Simulation summary

crystal	space group	system	theory	remark	result
intermetallic LiRuIn2	Fm-3m	-	DFT-PBEsol	not checked against measurements	ρ₀λ figure of merit in the constant-mean-free-path approximation 9.80 ×10⁻¹⁶ Ω m²
bare a-InGaZnO4	-	surface Zn atom (bonded to 3 O, and to Cl of the adsorbate; 1.7 Å below the adsorbate-free surface's top heavy atom) beside reacted SiCl4 (split into Cl3Si (on O and Zn) and Cl (on Ga)), areal coverage of 0.86 per square nanometer	HSE06 ΔSCF on r2SCAN+rVV10 geometries	its lab check passed, but had no case like this; one small patch, and a learned potential made the glass; its calibration, in a metal, may not carry over; other products may be lower	Zn 2p3/2 core ionization energy (relative to the vacuum level of the surface with no adsorbate, calibrated using one experimental peak) 1027.78 eV
pristine (110) facet of rutile-type TiO2	-	Cl atom (in Cl3Hf; bonded to Hf) of the adsorbed product of the step HfCl4 → HfCl3* + Cl*, areal coverage of 0.87 per square nanometer	r2SCAN on r2SCAN+rVV10 geometries	the product may have lower forms	ground-state q_Bader(Cl) -0.59 e; final-state partial charge on Cl from Bader analysis, including the charge of the core hole 0.12 e; number of electrons gained by the adsorbate on core-hole formation from Bader analysis, which overestimates the charge transfer 0.28
SiCl3I adsorbate on the Si termination of hexagonal MoSi2(10-11)	-	-	optB88-vdW//rev-vdW-DF2	the same calculation in rev-vdW-DF2 missed its lab check	E_ads (negative if bound) -0.66 eV; formation energy with HCl(g), SiH4(g), HI(g) and H2(g) as reference species -3.75 eV
non-crystalline In–Ga–Zn oxide with [In]:[Ga]:[Zn] = 3:1:2	-	Zn atom (bonded to 4 O; 3.23 Å from the defect) at interstitial H (charge -1; as H on metal; nearest metals Zn at 1.7 Å, In at 2.0 Å, Ga at 2.9 Å, Zn at 2.9 Å and Zn at 3.2 Å)	HSE06 on r2SCAN geometries	such values missed their lab check; a learned potential made the glass; usually not the lowest form at this charge	⁶⁷Zn quadrupolar coupling constant C_Q 17.7 MHz
corundum (Al2O3)	-	nitrogen interstitial (N_i), in the q = -3 charge state	DFT-r2SCAN	-	nitrogen–aluminum distance for the 2 closest aluminum neighbors 1.85 Å; spring constant along the N–Al axis for each of the 2 nearest Al atoms 11.1 eV/Å²; separation between nitrogen and its 3rd closest neighbouring aluminum atom 1.88 Å; N–Al bond-stretching force constant k (3rd closest Al atom) 8.9 eV/Å²; 4th shortest N–Al interatomic distance 1.92 Å; spring constant along the line from nitrogen to the 4th closest aluminum atom 6.2 eV/Å²
4H-SiC	P63mc	Ni on Si's site, 4H polytype, hexagonal (h) Si site, charge -1, 3 unpaired electrons, no free-carrier scattering, 1e20 defects/cm³	PBEsol (partly with r2SCAN force constants) + T-matrix and Boltzmann transport	the same calculation in r2SCAN missed its lab check on dopants that give free carriers; the defect's scattering is probably a little low; leaves out scattering by the defect's spin or reorientation; from a small supercell, whose images affect the defect strongly	κ_lat perpendicular to c at room temperature 213 W/m-K; κL ∥ c at room temperature 191 W/m-K
α-BeO	-	tantalum replacing beryllium (Ta_Be)	r2SCAN with HSE06 band edges	spin-orbit coupling matters here, and is left out; less sure for a partly filled d or f shell; an unsure finite-size correction; the host's gap may be too narrow	(3+/2+) level relative to the valence band maximum 3.38 eV; (3+/2+) level's depth below the conduction band minimum 6.18 eV; (2+/+) level relative to the valence band maximum 4.47 eV; (2+/+) level's depth below the conduction band minimum 5.09 eV
aqueous SiF3-OSi(OH)F2	-	before any attack on the bond shown by the dash	ωB97M-V/SMD//B3LYP-D4	-	Wiberg bond order (WBO) of the silicon–oxygen bond to the leaving group 0.75; charge of the central Si in Knizia's intrinsic atomic orbital scheme 2.18 e; IAO partial charge of the leaving oxygen atom -1.03 e; energy of the highest occupied molecular orbital -12.873 eV; ε_LUMO (orbital may be diffuse) 0.439 eV
monoclinic HfO2	P21/c	F on O's site next to interstitial N, charge +1, spin 1/2, on the O site with 3 Hf at a mean 2.08 Å, about C1 symmetry, nucleus: O with 1 N at 1.39 Å and 3 Hf at 2.16 to 2.31 Å, 1.39 Å from the atom with the most spin	DFT-HSE06	this charge is never the stable one	l = 1 component of the spin population in the atom's PAW sphere 0.142 electrons
dissociation of adsorbed NbF4 into NbF3* and F* on Si-terminated NbSi2(10-12)	-	-	harmonic transition-state theory on r2SCAN+rVV10//rev-vdW-DF2	the same calculation in rev-vdW-DF2 missed its lab check on barriers; the surface itself rearranges	log10(kf/s⁻¹) at 200 °C 10.5; log10(kf/s⁻¹) at 300 °C 10.8; log10(kf/s⁻¹) at 400 °C 11.0; log10 of the site-normalized backward rate constant in s⁻¹ at unit coverages, 300 °C 6.9
vacancy-compensated Nd-doped Pca2₁ HfO2, Nd on 6.25% of cation sites and vacancies on 1.56% of O sites	-	stress-free, one SQS (Hf30Nd2O63), homogeneous switching, polar layers become spacers and spacers become polar	r2SCAN+rVV10	-	mean anion–cation relative displacement 0.530 Å; Z* of an anion averaged over its travel -1.94 e
gas-phase ion-pair formation e⁻ + HNsBu2 → NsBu2⁺ (rearranged) + H⁻ + e⁻	-	parent molecule: di-sec-butylamine	ωB97M-V//ωB97X-D3(BJ)	not checked against measurements	minimum energy thermochemically required for the reaction at 0 K 7.65 eV
Ag	Fm-3m	exchange of a solute Rh atom with a neighboring Ag vacancy, migration path of 2.9 Å, initial-to-final site vector (0, 0.5, 0.5) in crystal coordinates	DFT-r2SCAN	not checked against measurements	migration energy Em 1.10 eV
gas-phase reaction CoCp(CO) + Si(OH)(CH3)(OSiH3)2 → CoH(OSi(CH3)(OSiH3)2)Cp(CO)	-	second reactant: a molecular model of a silanol beside a methyl; surface modeled: a low-k organosilicate	ωB97M-V//ωB97X-D3(BJ)	-	Eckart tunneling correction factor for the highest transition state on the singlet pathway at 100 °C 3; Eckart tunneling correction factor for the highest transition state on the singlet pathway at 200 °C 1.9; Eckart tunneling correction factor for the highest transition state on the singlet pathway at 300 °C 1.5; Eckart tunneling correction factor for the highest transition state on the singlet pathway at 400 °C 1.4
gas-phase reaction AsEtCl2 → AsCl2 + Et	-	-	a collision-limit estimate on ωB97M-V//PBE0-D3(BJ)	not checked against measurements	common logarithm of an upper bound on the high-pressure-limit rate constant in s⁻¹ at 200 °C -8.0; common logarithm of an upper bound on the high-pressure-limit rate constant in s⁻¹ at 300 °C -3.2; common logarithm of an upper bound on the high-pressure-limit rate constant in s⁻¹ at 400 °C 0.2
Cu	Fm-3m	substrate-free layer, 3.1 nm thick, parallel to the (111) plane, slab of 15 atomic layers, ordered F adlayer (9 atoms/nm²) on the top surface	DFT-r2SCAN	-	separation of atomic planes 1 and 2 from the top after relaxation 2.042 Å; separation of atomic planes 2 and 3 from the top after relaxation 2.072 Å; separation of atomic planes 3 and 4 from the top after relaxation 2.068 Å
Mo(110) + 3.6 Cl nm⁻² (terrace)	-	etch step *MoCl + *Cl → MoCl2(g) (the Mo is an adatom, and takes Cl from the terrace), cell area 1.12 nm²	RPBE//r2SCAN+rVV10	not checked against measurements; a lower path may exist	Ea 0.89 eV; reverse barrier from the adsorbed products 0.89 eV
amorphous GaZnO_x (Ga/Zn = 5/1)	-	O atom (bonded to 3 Ga; 3.62 Å from the defect) at interstitial H (charge -1; as H on metal; nearest metals Ga at 1.6 Å, Ga at 2.5 Å, Ga at 2.8 Å, Ga at 3.0 Å and Ga at 3.3 Å)	HSE06 on r2SCAN geometries	such values missed their lab check; a learned potential made the glass; usually not the lowest form at this charge	C_Q(¹⁷O) 4.73 MHz
amorphous H12Si108 (a-Si:H, 10 at.% H)	-	one HCl molecule, at rest in the lowest-energy site of one cell, centered 2.78 Å from the nearest atom of the pristine glass, shortest contact H–Si 2.07 Å	r2SCAN+rVV10	a learned potential made the glass; for the intact gas, which may also react with the glass	harmonic wavenumber ν̃ of the highest-frequency guest mode in a rigid glass matrix 1570 cm^-1; 2nd highest harmonic vibrational wavenumber of the guest in the rigid glass 560 cm^-1; harmonic wavenumber ν̃ of the 3rd highest guest mode in a rigid glass matrix 460 cm^-1; 4th highest harmonic frequency of the guest (host atoms fixed) 220 cm^-1; 5th highest harmonic frequency of the guest (host atoms fixed) 130 cm^-1; 6th highest harmonic frequency of the guest (host atoms fixed) 60 cm^-1
SiO2(101) (α-cristobalite, 4.9 single SiOH/nm²)	-	HfCl4 adsorbed, supercell area of 1.63 nm²	transition-state theory on optB88-vdW//r2SCAN+rVV10	not checked against measurements	Arrhenius activation energy of molecular desorption at 250 °C 1.04 eV; log10(k_des/s⁻¹) for molecular desorption at 150 °C 5.5; log10(k_des/s⁻¹) for molecular desorption at 250 °C 7.9; log10(k_des/s⁻¹) for molecular desorption at 350 °C 9.5; log10(k_des/s⁻¹) for molecular desorption at 450 °C 10.6
gaseous BH(NH2)	-	name: amidohydridoboron	PBE0-D3(BJ)//ωB97X-D3(BJ)	not checked against measurements	ionization energy without geometry relaxation 8.19 eV; IE_ad 7.04 eV
SiH2N(C(CH3)(NCH3))(CH3)* → Me-amd* + SiH2* on the Ru/Si-terminated (110) surface of CsCl-type RuSi	-	Me-amd: N,N'-dimethylacetamidinate	optB88-vdW//rev-vdW-DF2	not checked against measurements	ΔE_rxn (species adsorbed separately) 0.40 eV
periodic (001) heterostructure of rutile-structured TiO2 and HfO2	-	alternating 5 and 1 cation layers, stress-free, space group C2/m	DFT-PBEsol	not checked against measurements; the rutile cell can't hold a distortion that may lower it	lowest non-acoustic phonon frequency at the gamma point (36-atom cell, LO-TO splitting omitted) 36 cm^-1; Gamma-point frequency of the top optical branch (36-atom cell, nonanalytic term omitted) 799 cm^-1
CuAu-I ordered InGaAs2	P-4m2	Ir on Ga's site, net spin 1 μB at charge +1 and 2 μB at charge 0	HISS + one-dimensional multiphonon theory with HSE06 coupling	the spin is unsure; from an extrapolated curve; such values missed their lab check badly, and real capture can be far faster	direct non-radiative multiphonon capture cross-section for holes at room temperature, defect initially in charge state 0 5.3e-15 cm²
beta-Si3N4	P63/m	interstitial Ti, charge 0, spin 1, about Ci symmetry, nucleus: N with 3 Si at 1.73 Å, 3.31 Å from the atom with the most spin, mean of 2 alike	DFT-HSE06	this charge is never the stable one	l = 1 component of the spin population in the atom's PAW sphere 0.006 electrons
Ru	P6_3/mmc	P substituting for Ru at the I2 intrinsic stacking fault on (0001)	DFT-r2SCAN	-	net atomic charge of P from Bader analysis, site nearest the fault plane -0.40 e; nearest-neighbor distance of P on the site nearest the fault plane 2.617 Å; phosphorus Bader net charge away from the fault (bulk-like site) -0.38 e; P nearest-neighbour distance far from the fault plane 2.597 Å; relaxation volume far from the fault -1.3 Å3
one Pd atom on a free-standing GaS monolayer missing one S atom from its upper face	-	-	rev-vdW-DF2 on r2SCAN+rVV10 geometries	the same calculation in r2SCAN+rVV10 missed its lab check	depth of the deepest binding site below the free-atom energy (positive if bound) 4.47 eV; energy at the top of the pass-through barrier, relative to the atom far from the sheet -1.66 eV; energy at the most stable site relative to an adatom on the pristine sheet -2.51 eV; transition-state energy for passing through the sheet, relative to an adatom on the pristine sheet 0.31 eV
non-crystalline In–Ga–Zn oxide with [In]:[Ga]:[Zn] = 4:2:3	-	O atom (bonded to 2 In, 1 Ga and 1 Zn; 2.93 Å from the defect) at an O vacancy holding two H (charge 0; as two H on metals; the missing O was bonded to 3 In; nearest metals In at 1.9 Å, In at 2.2 Å, In at 2.3 Å, Zn at 2.9 Å and Zn at 3.2 Å)	DFT-r2SCAN	not checked against measurements; a learned potential made the glass; with the core hole its sign may differ	initial-state O 1s binding energy relative to the average for oxygen in the defect-free film 0.15 eV; O 1s binding energy shift in the initial-state approximation, relative to the same atom without the defect -0.14 eV
bcc Fe	-	cobalt at a substitutional site (Co_Fe)	DFT-PBEsol	the same calculation in RPBE missed its lab check	diagonal component of the isotropic elastic dipole tensor, P11 = P22 = P33 (positive for lattice expansion) 1.2 eV
H3PO4-facilitated water attack on cluster-modeled SiGe (Si(GeH3)(OH)2-GeH3) with Si-Ge bond rupture in an aqueous medium	-	3 additional explicit H₂O, etchant at 1 mol L⁻¹, associative reaction path	ωB97M-V/SMD//B3LYP-D4	this method missed its lab check	reactant complex (RC) electronic energy relative to infinitely separated reactants -46.3 kJ/mol; electronic energy of transition state 1 (silicon–oxygen bond formation) referenced to the infinitely separated reactants -4.8 kJ/mol; ΔE_elec of the first intermediate (adduct) vs. separated reactants -5.1 kJ/mol; ΔE(TS2, Si–Ge cleavage + H transfer) vs. separated reactants 21.8 kJ/mol; ΔE_elec of INT2 (bond broken, new group on the center) vs. separated reactants 6.3 kJ/mol; ΔE_elec of the third TS (2 H transfers) relative to the isolated reactants 29.5 kJ/mol
threefold-coordinated Ge atom bonded to two Ge and one O, close to the GeO2/Ge(001) interface	-	0.9 Å into the Ge from interface 1, total charge 0, reaction: Ge-H + H2O → Ge-OH + H2	DFT-r2SCAN	one path at one site in one model; an end point may not be fully relaxed; more than one step, with one saddle converged; the products have a lower arrangement; not checked against measurements	reverse energy barrier 0.51 eV